DFT results

[r²SCAN] Ni3Si (Pm-3m), (111) surface, no spin: E_surf = 2.2 J m⁻²
[r²SCAN] O6ThTi2 (No. 162): magnetic moment = 0.0 μB per atom